Calculated properties

crystal; symmetry; observed; theory; remark; energy of formation [eV per atom]
Sn2Pt2S7Te; Cm; -; DFT (LDA); doubtful: it includes the strain energy of another functional's geometry; -0.5
Na2BaSrSb2; P-4m2; -; N12; -; -0.6
ScRbO2; R-3m; -; DFT (r2SCAN); -; -2.7
MgLaAgSiGe; C2221; -; r2SCAN+SOC; -; -0.5
Sc4Ru3Ir; Im-3m; -; PET-OMAD-S (machine-learned potential); -; -0.7
La2NiSn3; Pmm2; -; DFT (PBEsol); -; -0.7
TiPtS3Te; P3m1; -; DFT (LDA); -; -0.9
SrMg2Y; P4/mmm; -; DFT (LDA); -; -0.1
Na2ZrCl6; R-3; Na2ZrCl6 (P-3m1): formation enthalpy = -1835 kJ/mol (298 K); DFT (r2SCAN); doubtful: it includes the strain energy of another functional's geometry; -2.1
In3GaAlAs2Sb3; Cm; -; DFT (r2SCAN); -; -0.3
V4SnO2Se; P-6m2; -; hybrid DFT (HSE06); doubtful: it includes the strain energy of another functional's geometry; -0.9
Ni2In-type Mg2Sn; P63/mmc; Mg2Sn (Fm-3m): formation enthalpy = -80.4 kJ/mol (298 K, derived from thermodynamic data); DFT (r2SCAN); -; 0.0